First-principles data

- α-aluminium oxide in R-3c, Ga–La defect pair (Ga(Al)–La(Al)), most favourable atomic arrangement for each defect charge: DFT-HSE06 (remark: not checked against measurements) relaxation volume (charge +1, Fermi level at the valence band top) 21.4 Å³, relaxation volume (charge +1, Fermi level at the conduction band bottom) 29.6 Å³
- 4H-SiC in P63mc, P on C's site next to Sc on Si's site, in its lowest form at each charge: DFT-HSE06 (remark: not checked against measurements) relaxation volume (charge +1, Fermi level at the valence band top) 19.5 Å³, relaxation volume (charge +1, Fermi level at the conduction band bottom) 19.8 Å³, slope of the formation energy with tensile biaxial strain in the (001) plane (charge +1, Fermi level at the valence band top) -664 meV/%, slope of the formation energy with tensile strain under uniaxial stress along [100] (charge +1, Fermi level at the valence band top, minimum over orientations) -264 meV/%, slope of the formation energy with tensile strain under uniaxial stress along [100] (charge +1, Fermi level at the valence band top, maximum over orientations) -259 meV/%
- wurtzite AlN in P63mc, Be on Al's site next to Ti on Al's site, in its lowest form at each charge: DD-r²SCAN (remark: not checked against measurements) relaxation volume (charge +1, Fermi level at the valence band top) 1.2 Å³, relaxation volume (charge +1, Fermi level at the conduction band bottom) 8.2 Å³, slope of the formation energy with tensile biaxial strain in the (001) plane (charge +1, Fermi level at the valence band top) 79 meV/%, slope of the formation energy with tensile strain under uniaxial stress along [100] (charge +1, Fermi level at the valence band top, minimum over orientations) 27 meV/%, slope of the formation energy with tensile strain under uniaxial stress along [100] (charge +1, Fermi level at the valence band top, maximum over orientations) 29 meV/%
- monoclinic hafnium dioxide, Si–W defect pair (Si(Hf)–W(Hf)), most favourable atomic arrangement for each defect charge: DFT-HSE06 (remark: not checked against measurements) relaxation volume (charge +2, Fermi level at the valence band top) -6.9 Å³, relaxation volume (charge +2, Fermi level at the conduction band bottom) -6.8 Å³, slope of the formation energy with tensile biaxial strain in the (001) plane (charge +2, Fermi level at the valence band top) 206 meV/%, slope of the formation energy with tensile strain under uniaxial stress along [100] (charge +2, Fermi level at the valence band top) 83 meV/%